Simulation summary

Compound	Symmetry	Case	Theory	Remark	Result
orthorhombic Na4Mg2Zn2SbAs3	Fmm2, #42	-	r2SCAN+D3(BJ)	doubtful: it includes the strain energy of another functional's geometry	ΔE_mix vs. P-4m2 Na2MgZnAs2 and P-4m2 Na2MgZnSb2 10.77 meV/atom
rhombohedral Mg3ZnSe4	R-3m, #166	under 10 GPa	RS-DDH	-	theoretical energy gap 2.0 eV
CsRbSn2O3	R-3m	at 3 GPa	r2SCAN-L	-	theoretical direct band gap 1.030 eV
monoclinic BaPdS2O6	C2/c, #15	-	PBEsol	-	static dielectric constant 8